## Ir(111) (clean), band of the Ir-H stretch of IrH bonded to 9 Ir (one mode per cell) at the reacting site before the step C5H5* + H* → CpH (earlier: CpH dissociates at a bond to H), A_cell = 1.0 nm²
r2SCAN+rVV10 results
remark: not checked against measurements
out-of-plane IR intensity per cell: 2.5 km/mol

## β-Si3N4(0001) covered with NH2 (6.0 nm⁻²) and NH (6.0 nm⁻²), band of the twist of NH2 bonded to Hf and Si (mixed with the rock of NH2 bonded to Hf and Si; Si-N stretch of NH2 bonded to Si; the 2nd highest in wavenumber of 3 such; one mode per cell) at the reacting site after the step N-H* + HfBr4 → N-HfBr3* + HBr, A_cell = 1.5 nm²
r2SCAN+rVV10 results
remark: not checked against measurements; the product may have lower forms
out-of-plane IR intensity per cell: 8.8 km/mol

## α-cristobalite SiO2(101) with 4.9 single silanols per nm², band of the bend of OH bonded to Si (mixed with the Si-O stretch of OH bonded to Si; motion of the slab's own bonds; the higher in wavenumber of 2 such; 3 modes per cell) at the reacting site before the step O-SiMe3* + Si2Cl6 → O-Si(SiCl3)Cl2* + SiMe3Cl (earlier: SiMe3(NMe2) binds at O-H and loses NMe2 as HNMe2; SiCl3 = trichlorosilyl), 1.6 nm² cell
r2SCAN+rVV10 results
remark: not checked against measurements
out-of-plane IR intensity per cell: 21 km/mol

## OH-terminated α-Al2O3(0001) with 15.3 bridging OH nm⁻², band of the O-H stretch of weakly hydrogen-bonded OH bonded to two Al and Hf (2 modes per cell) at the reacting site before the step O-H* + (O)2HfCl2* → (O)3HfCl* + HCl (earlier: HfCl4 binds at O-H and loses Cl as HCl, then the grafted group loses Cl as HCl to another O-H), A_cell = 1.4 nm²
GGA-PBEsol results
remark: not checked against measurements
out-of-plane IR intensity per cell: 51 km/mol

## hydroxylated (-111) face of monoclinic-phase ZrO2 with bridge-bonded OH at an areal density of 4.5 nm⁻², band of the O-H stretch of OH bonded to Hf and two Zr (one mode per cell) at the reacting site before the step O-HfCl3* + H2O → O-HfCl2(OH)* + HCl (earlier: HfCl4 binds at O-H and loses Cl as HCl), A_cell = 1.3 nm²
r2SCAN+rVV10 results
remark: not checked against measurements
out-of-plane IR intensity per cell: 9.7 km/mol

## bare Rh(111), band of the symmetric Co-C stretch of CH bonded to two C and Co (one mode per cell) at the reacting site after the step CoCp(CO)2 → Co(C5H5)(CO)* + CO*, 1.0 nm² cell
rev-vdW-DF2 results
remark: not checked against measurements; the product may have lower forms
out-of-plane IR intensity per cell: 0.8 km/mol

## otherwise H-terminated Si(001)-2×1, band of the Si-Cl stretch of Cl bonded to Si (one mode per cell) at the reacting site before the step Cl* + H* → HCl(g) (with one atom from each of two neighbouring top atoms that aren't dimerised (SiH-Cl and SiH-H); each site atom also has an outer H), A_cell = 2.4 nm²
r2SCAN+rVV10 results
remark: not checked against measurements
out-of-plane IR intensity per cell: 25 km/mol

## a-HfO2 (6.7 OH/nm²), band of the O-H stretch of weakly hydrogen-bonded OH bonded to two Hf (the lower in wavenumber of 2 such; one mode per cell) at the reacting site before the step O-HfCl3* + H2O → O-HfCl2(OH)* + HCl (earlier: HfCl4 binds at O-H and loses Cl as HCl), A_cell = 1.2 nm²
GGA-PBEsol results
remark: not checked against measurements; one small patch, and a learned potential made the glass
out-of-plane IR intensity per cell: 110 km/mol

## otherwise H-terminated Ge(110), band of the antisymmetric deformation of CH3 bonded to Si (2 modes per cell) at the reacting site after the step SiH3CH3(g) → SiH2CH3* + H* (at two bonded surface atoms (bare Ge and bare Ge)), A_cell = 1.4 nm²
r2SCAN+rVV10 results
remark: not checked against measurements; the product may have lower forms
out-of-plane IR intensity per cell: 1.1 km/mol

## amorphous InGaZnO4 with 6.9 OH per nm², band of the O-H stretch of weakly hydrogen-bonded OH bonded to Ga (one mode per cell) at the reacting site before the step O-SiH2(NHtBu)* + H2O → O-SiH2(OH)* + tBuNH2 (earlier: SiH2(NHtBu)2 binds at O-H and loses NHtBu as tBuNH2), 1.2 nm² cell
GGA-PBEsol results
remark: not checked against measurements; one small patch, and a learned potential made the glass; rough, from few k-points
IR band intensity per simulation cell (sum over both field directions parallel to the surface): 160 km/mol

## Si0.5Ge0.5(001) slab with 2×1 reconstruction and H passivation of the remaining surface sites, band of the antisymmetric deformation of GeH3 bonded to Si (4 modes per cell) at the reacting site after the step Ge2H6(g) → GeH3* + GeH3* (at the two atoms of one dimer (bare Si and bare Si)), A_cell = 2.5 nm²
GGA-PBEsol results
remark: not checked against measurements; the product may have lower forms; rough, from few k-points
IR band intensity per simulation cell (sum over both field directions parallel to the surface): 220 km/mol

## Ru(0001) (clean), band of the skeletal bend at N bonded to two C, Hf and Ru (the lower in wavenumber of 2 such; one mode per cell) at the reacting site after the step Hf(NMe2)4 → Hf(NMe2)3* + NMe2*, A_cell = 1.0 nm²
rev-vdW-DF2 results
remark: not checked against measurements; the product may have lower forms
out-of-plane IR intensity per cell: 0.6 km/mol

## bare hexagonal-structure La2O3(0001) slab, band of the Si-O stretch of O bonded to three La and Si (mixed with the rock of CH3 bonded to Si; skeletal bend at La bonded to six O; the lower in wavenumber of 2 such; one mode per cell) at the reacting site after the step SiMe3(NMe2) → SiMe3* + NMe2*, A_cell = 1.2 nm²
GGA-PBEsol results
remark: not checked against measurements; the product may have lower forms
out-of-plane IR intensity per cell: 2.0 km/mol